First-principles data

Formula	Space group	Theory	Result
rutile SnO2	-	HSE	complexity factor of the electrons in HSE06 1; electron mass in HSE06, in the lightest direction 0.21 mₑ; electron mass in HSE06, in the heaviest direction 0.26 mₑ; assured complexity factor of the electrons in HSE06 1; assured density-of-states mass of the electrons in HSE06 0.23 mₑ
orthorhombic ZrTiN	Pmmn	r²SCAN	magnetic moment 0.00 μB per atom